Computed values

Within r²SCAN molecular dynamics, the recoil ejection of Mo from the surface of initially bare Mo(110), then modified (added H: 4.8 per nm²) (kick along the outward normal to the Mo atom, which has 10 Mo-Mo and 2 Mo-H bonds to the surface and lies 1.10 Å below the highest atom, 0.84 nm² cell at 0 K, one trajectory after a recoil of 8.122 eV) is found to have a spin moment inside the atomic spheres of the molybdenum at 13.99 fs of 0.00 Bohr magnetons, a spin moment inside the atomic spheres of the molybdenum at 27.19 fs of 2.28 Bohr magnetons, a spin moment inside the atomic spheres of the molybdenum at 42.59 fs of 3.01 Bohr magnetons, a spin moment inside the atomic spheres of the molybdenum at 60.19 fs of 3.70 Bohr magnetons, a spin moment inside the atomic spheres of the molybdenum at 79.99 fs of 4.11 Bohr magnetons and a spin moment inside the atomic spheres of the molybdenum at 106.39 fs of 4.31 Bohr magnetons.